With HSE06 hybrid DFT, we obtain for a P-for-Al substitution (PAl) in luzonite Ga<sub>3</sub>AlAs<sub>4</sub> (alloy with an ordered atomic arrangement) a closest phosphorus–arsenic distance, charge state +2 of 2.37 Å, a P displacement from the ideal lattice site, charge state +2 of 0.01 Å, a closest phosphorus–arsenic distance, charge state 0 of 2.34 Å and a P displacement from the ideal lattice site, charge state 0 of 1.30 Å.